Calculated properties

K3Ta3O6(BO3)2 (P-62m) by r2SCAN => frequency of the most intense IR-active phonon 1241 cm-1, integrated intensity of the strongest infrared absorption band 6401 km/mol, total intensity of the IR-active modes 33864 km/mol, maximum polar-mode LO frequency ωLO 1417 cm-1
Ba3O6RhSc (No. 167), 600 K by r2SCAN => wavenumber below which modes carry 50% of the heat in a polycrystal with 100 nm grains 76 cm-1, wavenumber below which modes carry 90% of the heat in a polycrystal with 100 nm grains 278 cm-1
CaAgBiS3 (P21/m) by r2SCAN (remark: without LO-TO splitting) => maximum zone-center phonon frequency (no LO-TO splitting) 271 cm-1
double perovskite Ca2FeO6Ta by r2SCAN+U => minimum tantalum–oxygen bond distance d_min 1.98 Å, minimum iron–oxygen bond distance d_min 2.02 Å, minimum calcium–oxygen bond distance d_min 2.33 Å
Gd2S2Te (No. 164) by r2SCAN+rVV10 => one-dimensional r.m.s. amplitude of vibration of gadolinium atoms at 0 K 0.036 Å, one-dimensional r.m.s. amplitude of vibration of tellurium atoms at 0 K 0.039 Å, one-dimensional r.m.s. amplitude of vibration of sulfur atoms at 0 K 0.050 Å
GeN4SiZn2 (No. 121), 300 K by r2SCAN => phononic part of the thermal conductivity 60 W/m-K, isotope-pure lattice thermal conductivity (LTC) 68 W/m-K, lattice thermal conductivity at a grain size of 100 nm 18 W/m-K, lattice thermal diffusivity 23 mm²/s, constant-volume heat capacity 2.59 MJ/(m³ K), specific-heat-weighted anharmonic phonon linewidth in percent of frequency 0.55
alpha-MnMoO4-type CrO4V, 300 K by r2SCAN+U => lattice thermal conductivity κL in the a direction 9.5 W/m-K, b-direction phonon thermal conductivity kph 8.1 W/m-K, κph ∥ c 10 W/m-K
Mg9Si5 (P63/m) by r2SCAN with spin–orbit coupling (remark: The undoped crystal's own electrons and holes change the coefficient by 10 μV/K or more up to 10¹⁹ per cm³ at 300 K, up to 10¹⁹ at 600 K and up to 10²⁰ at 900 K, and the second set's often at heavier doping and lower temperature too. Those values, of which some even have their sign reversed, hang on the gap, and on giving electrons and holes the same relaxation time. r2SCAN usually makes a gap too narrow. HSE06 gives these bands a gap of 0.17 eV) => intrinsic σ/τ at room temperature 0.58 ×10¹⁸ per Ω m s, intrinsic σ/τ at 600 K 3.0 ×10¹⁸ per Ω m s, intrinsic σ/τ at 900 K 7.1 ×10¹⁸ per Ω m s
Ho2Zn(SO4)2(TeO3)2 (P-1), at 300 K by r2SCAN => frequency at which the normalised accumulated lattice thermal conductivity reaches 50% 41 cm-1, frequency at which the normalised accumulated lattice thermal conductivity reaches 90% 202 cm-1
BaCu2S3SeSi (No. 1) by r2SCAN (remark: signs depend on the cell's orientation) => 32 component of the linear electro-optic tensor r 2.65 pm/V, 22 component of the linear electro-optic tensor r -2.11 pm/V, 53 component of the linear electro-optic tensor r 1.68 pm/V, 43 component of the linear electro-optic tensor r 1.63 pm/V, 31 component of the linear electro-optic tensor r 1.47 pm/V, 61 component of the linear electro-optic tensor r -1.32 pm/V
HfMg6O8 (No. 225), 300 K by r2SCAN => cubic anharmonic force as a percentage of the harmonic force at classical thermal displacements 14, four-phonon percentage of the total scattering rate of heat-carrying phonons 5, percent of lattice heat conduction due to interband phonon tunneling 7
ordered CdTe0.5Se0.5 (No. 122) by r2SCAN => NLO coefficient d_powder 43.0 pm/V, d_max for E(2ω) ∥ E(ω) 58.8 pm/V, Miller δ 0.192 pm/V
GeKLaS4 (No. 4), CB electrons by HSE06 with spin–orbit coupling => Seebeck coefficient S at T = 600 K and doping concentration 1e+18 cm⁻³ -636 uV/K, Seebeck coefficient S at T = 600 K and doping concentration 1e+19 cm⁻³ -438 uV/K, Seebeck coefficient S at T = 600 K and doping concentration 1e+20 cm⁻³ -244 uV/K, Seebeck coefficient S at T = 600 K and doping concentration 1e+21 cm⁻³ -78 uV/K
ordered Hf0.875Ti0.125O2 (No. 2), p-type transport by r2SCAN with spin–orbit coupling => Seebeck coefficient S at T = 600 K and doping concentration 1e+18 cm⁻³ 743 uV/K, Seebeck coefficient S at T = 600 K and doping concentration 1e+19 cm⁻³ 544 uV/K, Seebeck coefficient S at T = 600 K and doping concentration 1e+20 cm⁻³ 346 uV/K, Seebeck coefficient S at T = 600 K and doping concentration 1e+21 cm⁻³ 147 uV/K
BaGe (No. 63), CB electrons by r2SCAN with spin–orbit coupling (remark: The undoped crystal's own electrons and holes change the coefficient by 10 μV/K or more up to 10²¹ per cm³ at 300 K, up to 10²¹ at 600 K and up to 10²¹ at 900 K, and the second set's often at heavier doping and lower temperature too. Those values hang on the overlap, and on giving electrons and holes the same relaxation time. r2SCAN can close a real gap. HSE06 gives these bands no gap) => Seebeck coefficient S at T = 600 K and doping concentration 1e+18 cm⁻³ -14 uV/K, Seebeck coefficient S at T = 600 K and doping concentration 1e+19 cm⁻³ -14 uV/K, Seebeck coefficient S at T = 600 K and doping concentration 1e+20 cm⁻³ -17 uV/K, Seebeck coefficient S at T = 600 K and doping concentration 1e+21 cm⁻³ -37 uV/K
KNaTe (No. 62) by r2SCAN+rVV10 (remark: without LO-TO splitting) => maximum zone-center phonon frequency (no LO-TO splitting) 180 cm-1
Ba3O9PtRuY (No. 12), 600 K by r2SCAN => cubic anharmonic force as a percentage of the harmonic force at classical thermal displacements 22, four-phonon percentage of the total scattering rate of heat-carrying phonons 18, percent of lattice heat conduction due to interband phonon tunneling 44
Ti3AlC (Pm-3m), Ti 2p core level, reference: titanium, in space group 194 by r2SCAN => binding energy EB (EF = 0) 453.97 eV, core-level shift 0.17 eV, initial-state term of the binding energy shift ΔEB 0.13 eV, final-state screening contribution to the chemical shift 0.04 eV
ClOTi (No. 59), 600 K by r2SCAN+U+rVV10 => wavenumber below which modes carry 50% of the heat in a polycrystal with 100 nm grains 133 cm-1, wavenumber below which modes carry 90% of the heat in a polycrystal with 100 nm grains 562 cm-1
Mg2Si5N8 (Cc), holes by r2SCAN with spin–orbit coupling => Seebeck coefficient S at T = 900 K and doping concentration 1e+18 cm⁻³ 780 uV/K, Seebeck coefficient S at T = 900 K and doping concentration 1e+19 cm⁻³ 581 uV/K, Seebeck coefficient S at T = 900 K and doping concentration 1e+20 cm⁻³ 382 uV/K, Seebeck coefficient S at T = 900 K and doping concentration 1e+21 cm⁻³ 182 uV/K
Au2CaF12 (No. 5) by r2SCAN and r2SCAN+rVV10 (remark: signs depend on the cell's orientation) => ionic part of the EO coefficient r61 -0.59 pm/V, ionic part of the EO coefficient r32 -0.57 pm/V, ionic part of the EO coefficient r43 -0.39 pm/V, ionic part of the EO coefficient r52 -0.33 pm/V, ionic part of the EO coefficient r22 0.17 pm/V, ionic part of the EO coefficient r12 -0.17 pm/V
As4Ge3 (No. 215) by r2SCAN => average electronic dielectric constant 16.73
Hg2Ge2As3P (C2), electrons by HSE06 with spin–orbit coupling => Seebeck coefficient S at room temperature and doping concentration 1e+18 cm⁻³ -95 uV/K, Seebeck coefficient S at room temperature and doping concentration 1e+19 cm⁻³ -32 uV/K
LaSiF7 (P21/c), at 300 K by r2SCAN => lattice thermal conductivity κL in the a direction 1.6 W/m-K, b-direction phonon thermal conductivity kph 1.7 W/m-K, κph ∥ c 1.8 W/m-K
BeCd4Te5 (No. 82) by r2SCAN+rVV10 => isochoric specific heat capacity (298 K) 0.216 J/g·K
vacancy-ordered double perovskite Cl6Cs2Te, CB electrons by r2SCAN with spin–orbit coupling => Seebeck coefficient S at room temperature and doping concentration 1e+18 cm⁻³ -592 uV/K, Seebeck coefficient S at room temperature and doping concentration 1e+19 cm⁻³ -395 uV/K, Seebeck coefficient S at room temperature and doping concentration 1e+20 cm⁻³ -208 uV/K, Seebeck coefficient S at room temperature and doping concentration 1e+21 cm⁻³ -68 uV/K
Bi2Te3 (No. 164), p-type transport by HSE06 with spin–orbit coupling => Seebeck coefficient S at T = 600 K and doping concentration 1e+18 cm⁻³ -45 uV/K, Seebeck coefficient S at T = 600 K and doping concentration 1e+19 cm⁻³ 32 uV/K, Seebeck coefficient S at T = 600 K and doping concentration 1e+20 cm⁻³ 166 uV/K, Seebeck coefficient S at T = 600 K and doping concentration 1e+21 cm⁻³ 85 uV/K
RuTe2 (No. 205), 300 K by r2SCAN => wavenumber below which modes carry 50% of the heat in a polycrystal with 100 nm grains 96 cm-1, wavenumber below which modes carry 90% of the heat in a polycrystal with 100 nm grains 169 cm-1
O6SrTe2 (No. 149) by r2SCAN (remark: has imaginary modes) => high-frequency relative permittivity 4.09, real part of the refractive index 2.02, double refraction 0.407, electronic zero-frequency reflectivity R(0) 0.114, optical polarizability 16.8 Å³ per formula unit, maximum polar-mode LO frequency ωLO 691 cm-1
GeO (No. 29) by r2SCAN and r2SCAN+rVV10 => largest linear electro-optic coefficient 2.42 pm/V, (n³r)_max 27.7 pm/V, maximum electro-optic figure of merit n³r/ε (ε along the field) 2.36 pm/V
Ca2P2Zn (No. 36), p-type transport by r2SCAN with spin–orbit coupling => Seebeck coefficient S at T = 600 K and doping concentration 1e+18 cm⁻³ 574 uV/K, Seebeck coefficient S at T = 600 K and doping concentration 1e+19 cm⁻³ 379 uV/K, Seebeck coefficient S at T = 600 K and doping concentration 1e+20 cm⁻³ 206 uV/K, Seebeck coefficient S at T = 600 K and doping concentration 1e+21 cm⁻³ 90 uV/K
MgFeF4 (Cmmm) by r2SCAN+U => average phonon frequency of the Mg atoms 335 cm-1, average phonon frequency of the Fe atoms 222 cm-1, average phonon frequency of the F atoms 293 cm-1